1. Ni6SnTe2 [I4mm, no. 107]: r2SCAN DOS within ~0.2 eV of EF 0.599 states/eV per atom
2. Ti2PdNiSi4 [Pm, no. 6], tungsten-for-titanium substitution (W_Ti) (7-fold site), 1 in 8: r2SCAN DOS within ~0.4 eV of EF 0.414 states/eV per atom